First-principles data

formula, symmetry, case, functional, remark, result
Ti₂BN(100) surface, Cmcm, 6.2 Å thick film, HSE12s, -, density of states within about 0.2 eV of the Fermi level 0.393 states/eV per atom
palladium nickel germanide PdNiGe, P2₁/m, -, BEEF-vdW, -, density of states within about 0.4 eV of the Fermi level 0.239 states/eV per atom
zirconium cobalt palladium germanide Zr₂CoPd₃Ge₃, Amm2, -, PBEsol, -, volume 15.7 Å³ per atom
SrZnOTe, P6₃mc, -, HISS, -, electron effective mass 0.23 electron masses
Rb₂SnBr₅Cl, I4mm, -, HSE06, -, computed band gap 2.70 eV
CaMoSiO5, C2/c, "Al substituting for Si, 1 in 4", HSE06, "doubtful: the run may have ended in a false, metastable or unconverged electronic or spin state", computed widest gap near the Fermi level 1.934 eV; computed gap between filled and empty levels 0.000 eV; largest spin moment on one atom 1.093 μB
In₂GaTeSe₂, Cm, -, r2SCAN+D3(BJ), -, electron effective mass 0.12 electron masses
V₂Al₃ intermetallic, Cmcm, -, TM, -, computed band gap 0.00 eV
tetragonal LaVO₄, I4₁/amd, "H substitutional on O (H_O), H doping level: 12.5%", mBJ, -, net spin moment of the cell 1 μB; largest spin moment on one atom 0.846 μB
PtNi₄Cu₄ intermetallic, I4/mmm, "(100) face, 15.2 Å thick film", LDA, -, work function 4.42 eV
Co3PtNi2, I41/amd, -, r2SCAN, -, lowest optical phonon at the zone centre (negative if imaginary) 91.28 cm⁻¹
chromium nickel phosphide CrNi₅P, P4/mmm, "As substitutional on P (As_P), 1/4 substitution", PBEsol, -, density of states within about 0.4 eV of the Fermi level 0.862 states/eV per atom; spin polarisation near the Fermi level 61.21 %; net spin moment of the cell 12.09 μB; largest spin moment on one atom 2.289 μB
Zr₅Cu₃ intermetallic, P4/mmm, "neutral H interstitial (Hᵢ), 32-atom supercell, Cu-rich conditions", PBEsol, "doubtful: the cells may differ in a second way, such as a distortion that only some of them made, so their differences needn't come from the stated change", formation energy -0.79 eV
Zr₄AuGa intermetallic, P4/mcc, "neutral missing Zr atom (v_Zr), 24-atom host supercell", PBEsol, -, density of states within about 0.4 eV of the Fermi level 1.113 states/eV per atom
Ni₂Ag₂In₅Bi intermetallic, P3m1, "(112̄0) face, 9.0 Å thick film", PBEsol, -, work function 4.11 eV
Ag9Cu, Pmmm, -, PBEsol, -, bulk modulus 122 GPa
In₂Al₆AsSb₇, P3m1, "neutral missing Sb atom (v_Sb) (site 5 of 7), 48-atom host supercell", r2SCAN, doubtful, net spin moment of the cell 1 μB; largest spin moment on one atom 0.143 μB
Ag₃Cu₇ intermetallic, P4mm, "(110) face, 3.9 Å thick film", r2SCAN, -, work function 4.63 eV
TaW₄S₉Te, R3m, "neutral missing S atom (v_S) (site 6 of 9), 45-atom cell, chemical potentials of the pure elements", r2SCAN, doubtful: it includes the strain energy of another functional's geometry, formation energy 2.86 eV
CoSnPb, P4/mbm, -, SevenNet-l3i5 (machine-learned potential), -, volume 20.4 Å³ per atom
Au₃Ag₂In intermetallic, P6̄m2, "(112̄0) face, 5.9 Å thick film", HSE12s, doubtful: it includes the strain energy of another functional's geometry, surface energy 0.73 J/m²
CaLaZn intermetallic, I4mm, "(100) face, 7.2 Å thick film", r2SCAN, -, density of states within about 0.2 eV of the Fermi level 1.057 states/eV per atom
TiRu5Al4, P4/mmm, "neutral Ru vacancy (site 1 of 3), 40-atom cell", SOGGA, doubtful, density of states within about 0.4 eV of the Fermi level 0.643 states/eV per atom
barium tin phosphide Ba₄SnP, P4/mmm, "(101) face, 13.7 Å thick film", r2SCAN+SOC, -, computed band gap 0.00 eV